When interstitial Ge in diamond-cubic Ge in Fd-3m (at the measured lattice, charge +1, spin 1/2, about Cs symmetry, nucleus: Ge with 4 Ge at 2.44 to 2.46 Å, 3.39 Å from the atom with the most spin, mean of 2 alike) is calculated with HSE06 (remark: this charge is never the stable one), the net spin on the atom (in its Voronoi cell) is 0.016 electrons, the net s spin on the atom (in its PAW sphere) is 0.003 electrons and the net d spin on the atom (in its PAW sphere) is 0.003 electrons. When the gas-phase ion-pair dissociation e⁻ + NbOF2 → NbF2⁺ + O⁻ + e⁻ is calculated with CCSD(T)//ωB97X-D3(BJ) (remark: not checked against measurements; some of this molecule's thresholds have a large triples correction), the thermochemical threshold energy at 0 K is 14.10 eV.